Computed values

* a free-standing (001) film of 6 cation layers cut from tetragonal (P42/nmc) Hf0.5Zr0.5O2, indexed on a 3.6 × 3.6 × 5.2 Å cell, Hf and Zr in alternate planes, with 1 HF taken up on each face per 26 Å² cell: one-shot HSE06 on r2SCAN+rVV10 orbitals and geometries (remark: not checked against measurements; the film left that phase as it relaxed, and what it became depends on the search; sensitive to the arrangement of H; the k-mesh can miss a band edge) ionisation potential averaged over the two faces 8.76 eV, mean electron affinity of the two faces 2.93 eV, computed bandgap energy (counting any surface states) 5.84 eV
* free-standing (110) slab of monoclinic (P21/c) ZrO₂ with 8 cation layers, zero adsorbate coverage: HSE06 on r2SCAN+rVV10 geometries (remark: this method missed its lab check; the k-mesh can miss a band edge) bulk-referenced ionization potential (average of the two surfaces) 6.74 eV
* free-standing (-111) slab of monoclinic (P21/c) HfO₂ with 4 cation layers, zero adsorbate coverage: one-shot HSE06 on r2SCAN+rVV10 orbitals and geometries (remark: this method missed its lab check; the k-mesh can miss a band edge) bulk-referenced ionization potential (average of the two surfaces) 8.01 eV